Computed values

| Formula | Symmetry | System | Functional | Remark | Result |
|---|---|---|---|---|---|
| FeScO2Cl2 | - | atomically thin sheet | PBE | not the ground state | net magnetization 0.83 μ_B/atom |
| Pd6GeSi2 | P-62m | - | MACE-MPA-0 (machine-learned potential) | - | G_VRH 42.69 GPa; VRH-averaged elastic modulus E 118.0 GPa; second-order elastic constant C11 222.2 GPa; second-order elastic constant C12 154.8 GPa; second-order elastic constant C13 151.6 GPa; second-order elastic constant C33 167.7 GPa |
| Pb2ZrTiO6 (PZT 50/50) | #99 | - | PBEsol | - | atomic volume 13.4 Å³ per atom |
| TiMo | #65 | +2.25% shear strain between [100] and [010] | PBEsol | - | minimum optical phonon frequency ω_min at the Γ point (imaginary modes negative) 174.8 cm-1 |
| GeTe (germanium telluride) | - | atomically thin sheet | WC | - | calculated electronic band gap 0.65 eV |
| LuCoMnO4 | #160 | - | AM05 | doubtful | DOS near E_F (about ±0.2 eV) 0.431 states/eV per atom; DOS spin polarization near E_F -81.68 % |
| Ge3HfSn2O9 | #99 | - | r²SCAN | doubtful: it includes the strain energy of another functional's geometry | enthalpy of formation -1.62 eV per atom |
| molybdomenite (lead selenite) | - | -0.8% biaxial strain in the (001) plane | rVV10 | - | minimum optical phonon frequency ω_min at the Γ point (imaginary modes negative) 50.85 cm-1 |